First-principles data

Calculations on a bilayer of SnSSe (S-Sn-Se from the bottom) on GaSe in AbbA AbC stacking (site letters run upward, cations lowercase and anions uppercase, layers constrained to equal in-plane lattice constants) with LDA (remark: not checked against measurements) yield a stacking energy relative to AbbA BcA of 75.28 meV per unit cell, a vertical distance between the nearest atomic planes of adjacent layers of 3.706 angstrom and an electrostatic potential jump from the vacuum below to the vacuum above of 238.7 mV.
Calculations on a bilayer of HfSSe (S-Hf-Se from the bottom) on GaSe midway between AbbA BcA and AbbA CaB stacking (site letters run upward, cations lowercase and anions uppercase, layers constrained to equal in-plane lattice constants) with rev-vdW-DF2 (remark: not checked against measurements; sensitive to the choice of valence shells) yield a stacking energy relative to AbbA BcA of 19.10 meV per unit cell and a vertical distance between the nearest atomic planes of adjacent layers of 3.235 angstrom.